First-principles data

We ran rev-vdW-DF2//r2SCAN+rVV10 on AlMe2Cl adsorbed on α-cristobalite SiO2(101) with 4.9 OCH3 per nm² (adsorbed as the whole molecule, 0.61 per square nanometre) (remark: not checked against measurements; distant slab atoms move, so it may depend on the cell's size; counts from the monomer, though the vapour can be largely dimers; at best metastable, as a reacted form is lower in r2SCAN+rVV10) and found that its E_ad (negative values indicate attraction to the surface) is -1.00 eV.